Computed values

compound  case  method  remark  net growth per cycle (GPC) of Ru at 200 °C [atoms/nm²]  net growth per cycle (GPC) of Ru at 300 °C [atoms/nm²]  net growth per cycle (GPC) of Ru at 400 °C [atoms/nm²]
thermal ALD of Ru on Ru(0001) from Ru(Me-amd)2(CO)2, then O3, then H2  doses: 10 Pa for 2 s then 100 Pa for 10 s then 100 Pa for 10 s, with 5 s purges, Me-amd: N,N'-dimethylacetamidinate  a mean-field microkinetic model on optB88-vdW//rev-vdW-DF2 (worse than guessing on published processes)  this model missed its lab check; the model has no sink for the precursor's carbon, so any that stays limits growth; self-limited growth  0.56  3.0  3.2